DFT results

Task: estimate the DSH result for UBi2O6 (P-3m1) (+1% biaxial strain in the (0001) plane).
Answer: calculated band-gap energy 3.34 eV